DFT results

formula  method  result
O-covered Ir–Rh–Ir(111) surface under a strain of +1%  PET-MAD (a learned potential)  O chemisorption energy at 1/4 ML -3.07 eV; differential E$_{ad}$ of O (θ from 1/4 to 1/2 ML) -2.35 eV; E$_{ads}$(O) from 1/2 to 1 ML -1.05 eV; O–surface stretching frequency at 1/4 ML 497 cm^-1
atomic oxygen on a +4% strained Ni(111) surface  r2SCAN (VASP, free layers: 2, k points: 12, layers: 4)  O chemisorption energy at 1/4 ML -2.77 eV; differential E$_{ad}$ of O (θ from 1/4 to 1/2 ML) -1.99 eV; E$_{ads}$(O) from 1/2 to 1 ML -0.566 eV; work function change at 1/4 ML 0.88 eV
atomic oxygen on a -4% strained Fe(110) surface  the mean of r2SCAN and BEEF-vdW  O chemisorption energy at 1/4 ML -3.30 eV; differential E$_{ad}$ of O (θ from 1/4 to 1/2 ML) -1.85 eV; E$_{ads}$(O) from 1/2 to 1 ML -1.02 eV; work function change at 1/4 ML 0.24 eV; E(swapped) − E(unswapped) for the top two layers under oxygen 0.00 eV/atom
O/Pd(1 ML)/Au(111) (ε = -3%)  BEEF-vdW (Quantum ESPRESSO, free layers: 2, layers: 4)  O chemisorption energy at 1/4 ML -0.868 eV; differential E$_{ad}$ of O (θ from 1/4 to 1/2 ML) -0.609 eV; E$_{ads}$(O) from 1/2 to 1 ML 0.675 eV; work function change at 1/4 ML 0.67 eV; O–surface stretching frequency at 1/4 ML 407 cm^-1
O adsorbed on monolayer Al on Pt/Ti(0001) under +5% strain  HSE06 (our DFT code, free layers: 2, k points: 12, layers: 4)  O chemisorption energy at 1/4 ML -4.63 eV; differential E$_{ad}$ of O (θ from 1/4 to 1/2 ML) -4.41 eV; E$_{ads}$(O) from 1/2 to 1 ML -5.16 eV; work function change at 1/4 ML -0.24 eV
O/Nb(1 ML)/Mo(110)  PET-MAD (a learned potential)  O chemisorption energy at 1/4 ML -5.61 eV; differential E$_{ad}$ of O (θ from 1/4 to 1/2 ML) -5.26 eV; E$_{ads}$(O) from 1/2 to 1 ML -4.70 eV; O–surface stretching frequency at 1/4 ML 497 cm^-1
oxygen on Be(0001) at -4.4% strain  PET-MAD (a learned potential)  O chemisorption energy at 1/4 ML -4.23 eV; differential E$_{ad}$ of O (θ from 1/4 to 1/2 ML) -3.64 eV; E$_{ads}$(O) from 1/2 to 1 ML -0.757 eV; O–surface stretching frequency at 1/4 ML 546 cm^-1
atomic oxygen on a +8% strained Nb(110) surface  PET-MAD (a learned potential)  O chemisorption energy at 1/4 ML -6.16 eV; differential E$_{ad}$ of O (θ from 1/4 to 1/2 ML) -5.89 eV; E$_{ads}$(O) from 1/2 to 1 ML -5.22 eV; O–surface stretching frequency at 1/4 ML 457 cm^-1
oxygen on a monolayer of Tc on Pt(111) at +2% strain  HSE06 (our DFT code)  O chemisorption energy at 1/4 ML -4.10 eV; differential E$_{ad}$ of O (θ from 1/4 to 1/2 ML) -3.35 eV; E$_{ads}$(O) from 1/2 to 1 ML -2.91 eV; work function change at 1/4 ML -0.31 eV
atomic oxygen on a -4.8% strained Al(111) surface  BEEF-vdW (VASP, free layers: 2, k points: 12, layers: 4)  O chemisorption energy at 1/4 ML -4.20 eV; differential E$_{ad}$ of O (θ from 1/4 to 1/2 ML) -4.16 eV; E$_{ads}$(O) from 1/2 to 1 ML -4.36 eV; work function change at 1/4 ML 0.12 eV
oxygen on a monolayer of Ni on Ir on Ni(111) at +5% strain  PET-MAD (a learned potential)  O chemisorption energy at 1/4 ML -3.97 eV; differential E$_{ad}$ of O (θ from 1/4 to 1/2 ML) -3.06 eV; E$_{ads}$(O) from 1/2 to 1 ML -1.46 eV; O–surface stretching frequency at 1/4 ML 514 cm^-1
oxygen on a monolayer of Mo on Re(0001)  the mean of r2SCAN and BEEF-vdW  O chemisorption energy at 1/4 ML -4.36 eV; differential E$_{ad}$ of O (θ from 1/4 to 1/2 ML) -4.22 eV; E$_{ads}$(O) from 1/2 to 1 ML -3.42 eV; work function change at 1/4 ML 0.0027 eV; O–surface stretching frequency at 1/4 ML 516 cm^-1; E(swapped) − E(unswapped) for the top two layers under oxygen 0.48 eV/atom
oxygen adsorbed on a Pt bilayer on Zn(0001) at a strain of +4%  the mean of r2SCAN and BEEF-vdW  O chemisorption energy at 1/4 ML -0.89 eV; differential E$_{ad}$ of O (θ from 1/4 to 1/2 ML) 0.0211 eV; E$_{ads}$(O) from 1/2 to 1 ML 1.14 eV; work function change at 1/4 ML 0.02 eV; O–surface stretching frequency at 1/4 ML 486 cm^-1; E(swapped) − E(unswapped) for the top two layers under oxygen 0.00 eV/atom
atomic oxygen on a -2.5% strained Ru(0001) surface  r2SCAN (our DFT code, free layers: 2, k points: 12, layers: 6, vacuum ang: 18)  O chemisorption energy at 1/4 ML -2.96 eV; work function change at 1/4 ML 0.13 eV
oxygen on W(110)  HSE06 (our DFT code)  O chemisorption energy at 1/4 ML -4.23 eV; differential E$_{ad}$ of O (θ from 1/4 to 1/2 ML) -4.13 eV; E$_{ads}$(O) from 1/2 to 1 ML -3.60 eV; work function change at 1/4 ML -0.035 eV
O/Ir(1 ML)/Pt(111) (ε = -2.7%)  PET-MAD (a learned potential)  O chemisorption energy at 1/4 ML -3.36 eV; differential E$_{ad}$ of O (θ from 1/4 to 1/2 ML) -2.76 eV; E$_{ads}$(O) from 1/2 to 1 ML -1.13 eV; O–surface stretching frequency at 1/4 ML 542 cm^-1
oxygen on Hf(0001)  r2SCAN (VASP)  O chemisorption energy at 1/4 ML -6.52 eV; work function change at 1/4 ML -0.18 eV
O/Pt(1 ML)/Ag(111)  PET-MAD (a learned potential)  O chemisorption energy at 1/4 ML -2.64 eV; differential E$_{ad}$ of O (θ from 1/4 to 1/2 ML) -1.66 eV; E$_{ads}$(O) from 1/2 to 1 ML -0.206 eV; O–surface stretching frequency at 1/4 ML 361 cm^-1
oxygen on a monolayer of Be on Co(0001) at -4.5% strain  PET-MAD (a learned potential)  O chemisorption energy at 1/4 ML -5.11 eV; differential E$_{ad}$ of O (θ from 1/4 to 1/2 ML) -5.13 eV; E$_{ads}$(O) from 1/2 to 1 ML -2.85 eV; O–surface stretching frequency at 1/4 ML 517 cm^-1
O/Ru(1 ML)/Re(0001) (ε = +1.5%)  r2SCAN (VASP, four layers)  O chemisorption energy at 1/4 ML -3.20 eV; work function change at 1/4 ML 0.50 eV; O–surface stretching frequency at 1/4 ML 473 cm^-1
atomic oxygen on a -2% strained Re(0001) surface  r2SCAN (our DFT code, four layers)  O chemisorption energy at 1/4 ML -3.67 eV; differential E$_{ad}$ of O (θ from 1/4 to 1/2 ML) -3.59 eV; work function change at 1/4 ML 0.027 eV; O–surface stretching frequency at 1/4 ML 558 cm^-1
atomic oxygen on a +8% strained Pb(111) surface  PET-MAD (a learned potential)  O chemisorption energy at 1/4 ML -2.55 eV; differential E$_{ad}$ of O (θ from 1/4 to 1/2 ML) -2.64 eV; E$_{ads}$(O) from 1/2 to 1 ML -2.57 eV; O–surface stretching frequency at 1/4 ML 223 cm^-1
oxygen on a monolayer of Co on Pt(111) at +3% strain  PET-MAD (a learned potential)  O chemisorption energy at 1/4 ML -4.98 eV; differential E$_{ad}$ of O (θ from 1/4 to 1/2 ML) -4.44 eV; E$_{ads}$(O) from 1/2 to 1 ML -3.75 eV; O–surface stretching frequency at 1/4 ML 467 cm^-1
atomic oxygen on a +4.5% strained Ir(111) surface  the mean of r2SCAN and BEEF-vdW  O chemisorption energy at 1/4 ML -2.06 eV; work function change at 1/4 ML -0.03 eV; O–surface stretching frequency at 1/4 ML 397 cm^-1; E(swapped) − E(unswapped) for the top two layers under oxygen 0.00 eV/atom